Simulation summary

wurtzite AlN (P63mc), B on Al's site next to Zr on Al's site, charge 0, spin 1/2, about C1 symmetry, nucleus: Al with 4 N at 1.89 to 1.91 Å, 5.31 Å from the atom with the most spin by DD-PBE0 on HSE06 geometries (remark: the sign means little, as η is near 1) -> quadrupole coupling eQVzz/h of ²⁷Al -1.31 MHz
alpha-Al2O3 (R-3c), complex formed by aluminum-site silicon and aluminum-site gallium (Si_Al–Ga_Al), charge 0, spin 1/2, about C3 symmetry, nucleus: Al with 6 O at 1.83 to 2.00 Å, 3.77 Å from the atom with the most spin, mean of 3 alike by r²SCAN on HSE06 geometries (remark: this charge is never the stable one; the sign means little, as η is near 1) -> quadrupole coupling eQVzz/h of ²⁷Al -3.11 MHz
4H-SiC, complex formed by carbon-site fluorine and silicon-site aluminum (F_C–Al_Si), 4H polytype, charge +1, spin 1/2, on the hexagonal site of Si and the quasi-cubic site of C, about Cs symmetry, nucleus: Al with 3 C at 1.93 to 1.95 Å and 1 F at 1.95 Å, part of the defect, 3.43 Å from the atom with the most spin by PBEsol on HSE06 geometries (remark: this charge is never the stable one) -> quadrupole coupling eQVzz/h of ²⁷Al 26.2 MHz, net spin on the atom (in its Voronoi cell) 0.026 electrons
polar orthorhombic HfO2 (Pca21), complex formed by the oxygen vacancy and hafnium-site aluminum (V_O–Al_Hf), charge 0, spin 1/2, on the O site with 4 Hf at a mean 2.18 Å, about C1 symmetry, nucleus: Al with 6 O at 1.91 to 2.12 Å, part of the defect, 3.77 Å from the atom with the most spin by DD-PBE0 on HSE06 geometries (remark: the electron may be partly the host's own) -> quadrupole coupling eQVzz/h of ²⁷Al -3.48 MHz, net spin on the atom (in its Voronoi cell) 0.003 electrons
HfZrO4 (Pc), Al on Zr's site next to Y on Zr's site, polar orthorhombic phase, Hf and Zr in alternate (001) planes, charge -1, spin 1/2, about C1 symmetry, nucleus: Al with 6 O at 1.91 to 2.01 Å, part of the defect, 1.91 Å from the atom with the most spin by DD-PBE0 on HSE06 geometries (remark: this charge is never the stable one) -> quadrupole coupling eQVzz/h of ²⁷Al -4.03 MHz, net spin on the atom (in its Voronoi cell) -0.009 electrons